Calculated properties

| crystal | space group | system | method | electron affinity χ [eV] |
|---|---|---|---|---|
| ordered Sc0.75Al0.25N(11-20) | R-3m | 4.7 Å thick | SCAN | 3.27 |
| AlH3(11-20) | R-3c | 9.0 Å thick | PBEsol+D3(BJ) | 4.65 |